First-principles data

compound, symmetry, case, functional, remark, result
Sn3CuAg2, R-3c, -, PET-MAD-S 1.6 (machine-learned potential), -, bulk modulus 70 GPa
ScNbC2, P63/mmc, "(11-20) surface, 8.0 Å film", BLYP, doubtful: it includes the strain energy of another functional's geometry, surface energy 2.43 J/m²
Ta2NbCN2, P3m1, -, PBEsol+DMFT, -, largest lasting moment of a d shell in the paramagnet 0.078 μB; largest instantaneous moment of a d shell 1.622 μB
SrCaCo4B4, F222, -, MACE-MPA-0 (machine-learned potential), -, bulk modulus 134 GPa
MgLaAu4Zn2, R-3m, -, r²SCAN, -, density of states within about 0.4 eV of the Fermi level 0.396 states/eV per atom
Hf4ZrSTe9, Cm, "atomically thin sheet, 1 layer", vdW-DF3-opt2, doubtful: it includes the strain energy of another functional's geometry, formation energy -0.82 eV per atom
Li2CuAsS4, I-42m, "Sb at the S position (Sb_{S}), 1 in 20", PBEsol, -, net spin moment of the cell 1 μB; largest spin moment on one atom 0.269 μB
FeCo5(10-10) slab, P-62m, 7.4 Å film, LDA, -, density of states within about 0.2 eV of the Fermi level 1.067 states/eV per atom; spin polarisation near the Fermi level -62.88 %; largest spin moment on one atom 2.452 μB
buckhornite (Pb2BiAuS3Te2), -, -, r2SCAN+rVV10, -, calculated gap between filled and empty levels 0.000 eV
Zr2TiC2(010) slab, C2/m, 9.3 Å film, HSE06, doubtful: it includes the strain energy of another functional's geometry, surface energy 1.70 J/m²
BaAu2Ga2(100) slab, I4/mmm, 9.1 Å film, WC, doubtful: it includes the strain energy of another functional's geometry, surface energy 0.96 J/m²
RuIr3, I4/mmm, "Fe at the Ir position (Fe_{Ir}) (site 2 of 2), 1 in 24", r2SCAN+rVV10, doubtful, substitution energy 0.03 eV
La3Al5SnO14, P321, -, r2SCANh, -, calculated band gap 5.64 eV
V2SnO6, Cm, -, PBEsol, doubtful: the cell and its end members may not have kept one structure, energy of mixing from SnO2 and VO2 in the C2/m structure 74.81 meV/atom
Bi2InO4F, C2/m, "neutral O self-interstitial (O_{i}), 24-atom cell", HSE06, -, largest shift of a host atom 0.417 Å
BaAg2GeSe2S2, Fmm2, -, r²SCAN, -, hole mass (harmonic mean over directions) 0.496 m_e